DFT results

crystal & symmetry & case & functional & result \\
\hline
monoclinic GeSn$_{5}$N$_{8}$ & Pm, No. 6 & - & DFT (LDA) & CBM effective mass 0.13 m0 \\
orthorhombic YSc$_{2}$In$_{2}$N$_{5}$ & Immm, No. 71 & biaxially strained by -2% in the (100) plane & MACE-MPA-0 (machine-learned potential) & ΔE vs. the undeformed cell 11.10 meV atom⁻¹; average in-plane stress (σ$_{xx}$ + σ$_{yy}$)/2 (tensile > 0) -6.958 GPa \\